short-circuited Ru(0001)/wurtzite Al0.67Sc0.33N(0001)/Ru(0001) capacitor, 8 cation planes thick, ordered alloy with zigzag chains of the rarer cation, hcp Ru strained to fit the film, abrupt single-domain model, with 1 N added for each outermost cation at its top interface, polarized away from the top interface by RPBE on r2SCAN+rVV10 geometries (remark: not checked against measurements) → change in electron barrier height at the top interface relative to the stoichiometric interface 0.94 eV
Si_S point defect in suspended monolayer 1T-ZrS2 by r2SCAN+rVV10 (remark: a further charge may be stable) → favoured charge state q for EF in the middle of the gap 2 e
bare Ru(0001), band of the C-O stretch of CO bonded to Ru (one mode per cell) at the reacting site after the step CoCp(CO)2 → Co(C5H5)(CO)* + CO*, 1.0 nm² cell by r2SCAN+rVV10 (remark: the product may have lower forms) → mean bond distance of the stretching bonds 1.158 angstrom, bond-parallel Cartesian force constant k∥ between the two bonded atoms 93.4 eV/Å²
gaseous RhO(C2H4)2(acac), acac: acetylacetonate by r2SCAN-D4//ωB97X-D3(BJ) (remark: the singlet is spin-contaminated, so the true gap may be twice this) → singlet–triplet splitting E(S) − E(T) 34.6 kJ mol⁻¹